DFT results

| formula | space group | method | result | lab value |
|---|---|---|---|---|
| YHg | Pm-3m | DFT (PBE) | density 9.288 g/cm³; mean distance to the nearest neighbour 3.227 Å; lattice constant a 3.727 Å; mean distance from the Hg site to its 8 nearest neighbours 3.227 Å | a = 3.677 Å (CsCl type) |
| CsMgF3 | Pm-3m | DFT (PBE) | density 4.642 g/cm³; mean distance to the nearest neighbour 2.300 Å; lattice constant a 4.247 Å; mean distance from the Cs site to its 12 nearest neighbours 3.003 Å | - |
| ScH3O3 | P63/m | DFT (PBEsol) | density 3.021 g/cm³; mean distance to the nearest neighbour 1.156 Å; lattice constant a 6.263 Å; lattice constant c 3.106 Å; mean distance from the Sc site to its 12 nearest neighbours 2.361 Å | ScH3O3 (Im-3): density 2.65 g/cm³ |
| ordered ZnTe0.75Se0.25 | P-43m | DFT (r2SCAN) | density 5.549 g/cm³; mean distance to the nearest neighbour 2.552 Å; lattice constant a 6.004 Å; mean distance from the Zn site to its 4 nearest neighbours 2.601 Å | - |
| rock salt cadmium telluride | Fm-3m | DFT (PBE) | density 7.002 g/cm³; mean distance to the nearest neighbour 3.053 Å; lattice constant a 6.106 Å; mean distance from the Cd site to its 6 nearest neighbours 3.053 Å | CdTe (phase not stated): density 5.87 g/cm³ (4 K) |
| ZrSi5N8 | I-4 | DFT (PBEsol) | density 3.872 g/cm³; mean distance to the nearest neighbour 1.759 Å; lattice constant a 6.687 Å; lattice constant c 6.592 Å; mean distance from the Zr site to its 4 nearest neighbours 1.998 Å | - |
| TiNiTl | P-62m | DFT (PBEsol) | density 10.82 g/cm³; mean distance to the nearest neighbour 2.644 Å; lattice constant a 7.238 Å; lattice constant c 3.156 Å; mean distance from the Tl site to its 4 nearest neighbours 2.600 Å | - |
| In5NP2As2 | R3m | DFT (PBE) | density 5.211 g/cm³; mean distance to the nearest neighbour 2.489 Å; lattice constant a 4.156 Å; lattice constant c 51.13 Å; mean distance from the In site to its first shell of neighbours 2.551 Å | - |